First-principles data

According to PBEsol, LiMg2 (P63/mmc) has an average volume per atom of 21.4 A^3/atom.